{"formula": "amorphous indium gallium zinc oxide (In:Ga:Zn = 4:1:1 in atomic ratio) with interstitial chlorine", "case": "site hosting it as a chloride ion at q = -1, Cl bound to two Zn (2.33, 2.52 Å) and one In (2.64 Å), Fermi energy at the conduction band edge, ½Cl2 reference", "xc": "HISS", "remark": "a learned potential made the glass; not checked against measurements; one site in one model; includes a lasting rearrangement of the glass", "energy of formation for charge state -1 [eV]": -1.92}
{"formula": "Ga_Al substitutional defect near the Al2O3/Al0.25Ga0.75N(0001) interface", "case": "2.2 Å into the amorphous Al2O3 from interface 1, the Ga face, (0001), of Al0.25Ga0.75N against Al2O3, at a site bonded to 5 O, Fermi level at the VBM of Al0.25Ga0.75N, against α-Ga and fcc Al", "xc": "HSE06 hybrid DFT", "remark": "one site in one model; a hybrid's energy for a metal is a doubtful reference; not checked against measurements", "formation energy for a defect charge of 0 [eV]": 2.79}
{"formula": "NH2NH adsorbed on Ru(10-15) precovered with 0.6 cymene per nm²", "case": "1.69 nm² cell, cymene: p-cymene", "xc": "rev-vdW-DF2", "remark": "this method missed its lab check on clean surfaces; the search may have missed a lower arrangement of the layer", "ΔE_form (ref. NH3(g) and H2(g)) [eV]": 0.27}
{"formula": "Cu(cyclo[CH2CH2CHCHCH2CHCHCH]) adsorbed on Al/Cu-terminated θ-CuAl2(101)", "xc": "RPBE//rev-vdW-DF2", "remark": "the same calculation in rev-vdW-DF2 missed its lab check", "formation energy relative to Cu(s), CH4(g) and H2(g) [eV]": 9.96}
{"formula": "interstitial H near the orthorhombic Hf0.5Zr0.5O2(100)/amorphous SiO2 interface", "case": "1.8 Å into the amorphous SiO2 from interface 1, bonded to 1 O at charge +1, bonded to 1 Si at charge -1, Fermi level at the VBM of orthorhombic Hf0.5Zr0.5O2, against H2 molecules", "xc": "HISS", "remark": "one site in one model; its depth differs with its charge; not checked against measurements", "formation energy for a defect charge of +1 [eV]": -4.59, "formation energy for a defect charge of -1 [eV]": 5.01}
{"formula": "Ni(tmeda) adsorbed on Al-terminated Ni2Al3(10-11)", "case": "tmeda: tetramethylethylenediamine", "xc": "optB88-vdW//rev-vdW-DF2", "remark": "the same calculation in rev-vdW-DF2 missed its lab check", "ΔE_form (ref. Ni(s), CH4(g), NH3(g), H2(g)) [eV]": 3.67}
{"formula": "interstitial Zn near the amorphous-SiO2-on-amorphous-InGaZnO4 interface (model 2)", "case": "3.9 Å into the amorphous SiO2 from interface 2, bonded to 3 O at charge +2, unbonded at charge 0, Fermi level at the VBM of amorphous InGaZnO4, against hcp Zn", "xc": "r2SCAN meta-GGA", "remark": "one site in one model; not converged with the cell's size; its depth differs with its charge; not checked against measurements", "formation energy for a defect charge of +2 [eV]": -4.04}
{"formula": "Zn on Si's site near the interface of pseudomorphic Si0.75Ge0.25 on Si(001)", "case": "2.0 Å into the Si0.75Ge0.25 from interface 1, at a site bonded to 4 Si, Fermi level at the VBM of Si0.75Ge0.25, against hcp Zn and Si", "xc": "r2SCAN meta-GGA", "remark": "one site in one model; not checked against measurements", "formation energy for a defect charge of -1 [eV]": 1.88, "formation energy for a defect charge of -2 [eV]": 2.11}
{"formula": "near-interfacial V_Si center in an Al2O3-on-Si(001) stack", "case": "8.6 Å into the Si from interface 2, the lower (001) face of Si against Al2O3, at a site bonded to 4 Si, Fermi level at the VBM of Si, against Si", "xc": "HISS", "remark": "one site in one model; a broken-symmetry spin state; not checked against measurements", "formation energy for a defect charge of 0 [eV]": 4.61}
{"formula": "a Si vacancy near the interface of SiO2 on Si(001) (model 3)", "case": "4.9 Å into the Si from interface 1, at a site bonded to 4 Si, Fermi level at the VBM of Si, against Si", "xc": "HSE06 hybrid DFT", "remark": "one site in one model; a nearby site is lower; a lower state of another sort isn't counted; a broken-symmetry spin state; not checked against measurements", "formation energy for a defect charge of 0 [eV]": 3.72}
{"formula": "MeCp-precovered Ir(211) (1.6 ligands/nm²) with adsorbed NH2", "case": "cell cross-section 1.82 nm^2", "xc": "RPBE//rev-vdW-DF2", "remark": "the same calculation in rev-vdW-DF2 missed its lab check on clean surfaces", "ΔE_form (ref. NH3(g) and H2(g)) [eV]": -0.62}
{"formula": "AlH(CH3)(ads) on (Al,Rh)-terminated RhAl(110) with CH3(ads) already present at 7.9 nm⁻²", "case": "cell cross-section 1.01 nm^2", "xc": "rev-vdW-DF2", "remark": "this method missed its lab check on clean surfaces; the surface itself rearranges; the layer rearranges into a higher form than its reference, and a lower one may exist", "formation energy using bulk aluminum and the gas-phase CH4 molecule as references [eV]": 0.01}
{"formula": "interstitial H near the interfaces of the HfO2/SiO2 stack on Si(001)", "case": "2.0 Å into the amorphous HfO2 from interface 3, the second interface of SiO2 with HfO2, bonded to 1 O at charge +1, bonded to 2 Hf at charge -1, Fermi level at the VBM of Si, against H2 molecules", "xc": "HSE06 hybrid DFT", "remark": "one site in one model; not checked against measurements", "formation energy for a defect charge of +1 [eV]": -0.04}
{"formula": "V_O in a-In-Ga-Sn-O (In:Ga:Sn = 1:1:1)", "case": "averaged over sites, Fermi level at EC, chemical potential from ½O2", "xc": "DD-PBE0", "remark": "a learned potential made the glass; not checked against measurements; some of its traps are shallow in r2SCAN, and may ionise in a larger cell", "energy of formation for charge state 0 [eV]": 3.13}
{"formula": "CHOH adsorbed on Mo(321) precovered with 2.4 (Cp) per nm²", "case": "1.67 nm² cell", "xc": "rev-vdW-DF2", "remark": "this method missed its lab check on clean surfaces; the layer has a lower arrangement that the search missed", "E_form (ref. CH4(g), H2O(g), H2(g)) [eV]": 0.93}
{"formula": "SiH3* on Si-terminated NiSi2(111) precovered by CH3* at 5.2 nm⁻²", "case": "cell cross-section 1.15 nm^2", "xc": "optB88-vdW//rev-vdW-DF2", "remark": "the same calculation in rev-vdW-DF2 missed its lab check on clean surfaces", "ΔE_form (ref. SiH4(g) and H2(g)) [eV]": -0.46, "E_ads − E_ads(clean surface), positive if weaker [eV]": 0.20}